3C-CSi (No. 216), sheared by +5.4% between the [001] and [110] axes / GFN1-xTB (tight binding) / reciprocal of the direction-averaged inverse hole effective mass 0.764 m0 / E_strained − E_unstrained 18.15 meV atom⁻¹ / τ_shear 9.553 GPa; vs experimental value: unstrained CSi (3C, F-43m): hole mass 0.45 m_e